Simulation summary

compound	space group	case	theory	remark	result
Hf2SSe5Zr	Cm	-	HSE06+D3	-	crystallographic density D_x 6.391 g cm⁻³; mean NN distance 2.619 Å; average distance from Zr to its 6 nearest neighbors 2.679 Å
YZnSn	P63/mmc	-	HSE06	-	density of states N(E) averaged over approximately E_F ± 0.4 eV 0.151 states/eV per atom
Bi5SbSe3Te6	-	neutral tellurium monovacancy (site 5 of 6) in a sheet, 30-atom cell	HISS+SOC	doubtful	EA 5.06 eV
CrPd14Te	P4/mmm	neutral tellurium antisite on the palladium site (site 1 of 5), 32-atom cell	rMS-RPBEl	doubtful	total magnetic moment per cell 5.941 μ_B